First-principles data

Q: What does r²SCAN+rVV10 give for K2MgZr2Se6 (space group C2/m)?
A: The VB1–VB2 splitting is 0.00 eV.

Task: estimate the DFT-r2SCAN result for InGa3Bi (space group C2/m).
Answer: 5s-projected local density of states at the Fermi level per eV per indium atom 0.084, 5p-projected local density of states at the Fermi level per eV per indium atom 0.31, 4s-projected local density of states at the Fermi level per eV per gallium atom 0.065, 4p-projected local density of states at the Fermi level per eV per gallium atom 0.27, 6s-projected local density of states at the Fermi level per eV per bismuth atom 0.038 and 6p-projected local density of states at the Fermi level per eV per bismuth atom 0.37

Q: What does r²SCAN+U give for Ce3NpO8 (space group R-3m)?
A: The ΔE_hull is 0.0 meV/atom and the mass density is 8.11 g/cm³.

Q: What does DFT-r2SCAN give for NbFeRh6 (space group P4/mmm)?
A: The CIELAB lightness L* is 86, the a* is 1, the CIE b* is -1 and the chroma C* is 1.